Al1 Pt8, slab cut parallel to the (100) plane, about 8 Å thick ({110} on the underlying cubic axes), with Ni for the outermost Pt / HSE06 / density of states within about 0.2 eV of the Fermi energy 0.360 states/eV per atom / spin polarization near EF -3.25 % / maximum spin magnetic moment on a single atom 1.462 μB
As1 Fe3 (P63/mmc) / LDA / density of states within about 0.2 eV of the Fermi energy 0.983 states/eV per atom / spin polarization near EF -17.59 % / maximum spin magnetic moment on a single atom 2.302 μB
Al1 Cu1 V1, slab cut parallel to the (001) plane, about 8 Å thick, with Au for the outermost Cu / HISS / density of states within about 0.2 eV of the Fermi energy 0.460 states/eV per atom
Mg4NbRh5 (P4/mmm), (101) surface, 12.2 Å film / LDA / density of states within about 0.2 eV of the Fermi energy 0.635 states/eV per atom
Ag1 Ga2 Pt3 (P4/mmm), (110) facet, 4.0 Å film / PBEsol / density of states within about 0.2 eV of the Fermi energy 0.362 states/eV per atom
Pd1 Rh3 (I4/mmm), (100) facet, 7.6 Å film / LDA / density of states within about 0.2 eV of the Fermi energy 1.854 states/eV per atom
Al1 Au6 Pd2 (C2/m) / HSE12s / density of states within about 0.2 eV of the Fermi energy 0.237 states/eV per atom
Al1 Sc2 Zn1 (P4/mmm), (110) facet, 9.3 Å film / WC / density of states within about 0.2 eV of the Fermi energy 0.925 states/eV per atom
BaIr2BAs (I4mm) / MS-PBEl / density of states within about 0.2 eV of the Fermi energy 0.284 states/eV per atom
Ge2 La1 Ni4 (I4/mcm), (101) facet, 10.5 Å film / r2SCAN / density of states within about 0.2 eV of the Fermi energy 0.679 states/eV per atom
Rh2 Sn2 Sr1 (I4/mmm), (100) facet, 8.8 Å film / r2SCAN / density of states within about 0.2 eV of the Fermi energy 0.483 states/eV per atom
dihafnium sulfide (P-3m1), (11-20) facet, 6.8 Å film / r2SCAN+SOC / density of states within about 0.2 eV of the Fermi energy 0.602 states/eV per atom
C1 Hf3 N2 Zr1 (R3m) / LDA / density of states within about 0.2 eV of the Fermi energy 0.561 states/eV per atom
Ru2PtNiAl4 (R-3m), (11-20) surface, 10.5 Å film / PBEsol (remark: doubtful) / density of states within about 0.2 eV of the Fermi energy 0.371 states/eV per atom
Co1 Fe1 Ni3 (I4mm), (110) facet, 3.5 Å film / r2SCAN+rVV10 / density of states within about 0.2 eV of the Fermi energy 1.006 states/eV per atom / spin polarization near EF -70.65 % / maximum spin magnetic moment on a single atom 3.276 μB
Co2 Cu1 Ru3 (Amm2), (010) facet, 6.6 Å film / r2SCAN (remark: doubtful) / density of states within about 0.2 eV of the Fermi energy 0.883 states/eV per atom / spin polarization near EF -9.48 % / maximum spin magnetic moment on a single atom 2.100 μB
Ag4Cu3 (C2/m), (001) surface, 22.6 Å film / r2SCAN+D4 / density of states within about 0.2 eV of the Fermi energy 0.289 states/eV per atom
La8AgCu2 (C2/m), (110) surface, 5.0 Å film / HSE06 / density of states within about 0.2 eV of the Fermi energy 1.215 states/eV per atom
dicobalt germanide, slab cut parallel to the (100) plane, about 7 Å thick, with Pt for the outermost Co / HISS / density of states within about 0.2 eV of the Fermi energy 0.204 states/eV per atom / spin polarization near EF 44.90 % / maximum spin magnetic moment on a single atom 1.967 μB
As1 Bi1 Hf4 P2 (P-6m2) / HSE06 / density of states within about 0.2 eV of the Fermi energy 0.183 states/eV per atom
Bi2 Ir1 Sc4 (I4/mcm), (101) facet, 12.3 Å film / PBEsol / density of states within about 0.2 eV of the Fermi energy 0.749 states/eV per atom
C3 Ta2 W1 (I4/mmm), (001) facet, 13.2 Å film / r2SCAN+rVV10+SOC / density of states within about 0.2 eV of the Fermi energy 0.385 states/eV per atom
yttrium hexaboride (Pm-3m) / PBEsol / density of states within about 0.2 eV of the Fermi energy 0.123 states/eV per atom
Hf2 Mo1 Si2 Ta1 (Pmn21), (100) facet, 7.0 Å film / EV93 / density of states within about 0.2 eV of the Fermi energy 0.648 states/eV per atom
δ-Al3Ni2, (11-20) facet, 8.0 Å film / r2SCAN+rVV10 (remark: doubtful) / density of states within about 0.2 eV of the Fermi energy 0.435 states/eV per atom
TiAgZnIn (P4mm) / r2SCAN+SOC / density of states within about 0.2 eV of the Fermi energy 0.510 states/eV per atom / average band velocity magnitude at EF 4.253 10⁵ m/s
FeBi2 (I4/mcm), (101) surface, 6.5 Å film / HSE12 / density of states within about 0.2 eV of the Fermi energy 0.330 states/eV per atom / spin polarization near EF 4.43 %
Al1 Pd1 Ti1 Zn1 (F-43m), (110) facet, 8.7 Å film / PBEsol / density of states within about 0.2 eV of the Fermi energy 0.485 states/eV per atom
C1 Cr3 N1 (Cmcm), (110) facet, 7.9 Å film / PBEsol / density of states within about 0.2 eV of the Fermi energy 0.990 states/eV per atom
Nb2 Pd1 (I4/mcm), (101) facet, 4.0 Å film / BEEF-vdW / density of states within about 0.2 eV of the Fermi energy 0.934 states/eV per atom
La1 N1 Ru2 Si2 (I4/mmm), (100) facet, 8.1 Å film / r2SCAN+SOC (remark: doubtful) / density of states within about 0.2 eV of the Fermi energy 0.475 states/eV per atom
S1 V2 (P4/nmm) / rVV10 / density of states within about 0.2 eV of the Fermi energy 0.832 states/eV per atom